Calculated properties

gaseous triethylamine (NEt3), C atom (bonded to 3 H and C; one of 3 alike), isolated molecular species by r²SCAN ΔSCF on r²SCAN+rVV10 geometries → C 1s photoelectron peak position on a vacuum-referenced binding-energy scale calibrated with one experimental line 290.36 eV, carbon 1s core-electron binding energy shift (ΔCEBE) from C bonded to 4 H in gaseous CH4 -0.48 eV, C 1s CLS in the initial-state approximation, relative to C bonded to 4 H in an isolated CH4 molecule 0.16 eV, screening term in ΔEB(C 1s) relative to C bound to 4 H in CH4(g) -0.64 eV
α-cristobalite SiO2(101) surface with 4.9 single silanol groups per nm², C atom (in C9H24HfN3O3; bonded to 2 H, N and C; one of 2 alike) of the adsorbed product of the step O-Hf(NEtMe)3* + O3 → O-Hf(NEtMe)2(NMeCHMe-OOOH)* (earlier: Hf(NEtMe)4 binds at O-H and loses NEtMe as HNEtMe), adsorbate coverage of 0.61 per nm² by HSE06 ΔSCF on r²SCAN+rVV10 geometries (remark: its lab check passed, but had no case like this; the product may have lower forms) → C 1s core-electron binding energy (CEBE) from the adsorbate-free substrate's vacuum level on a scale anchored to one measured line 290.78 eV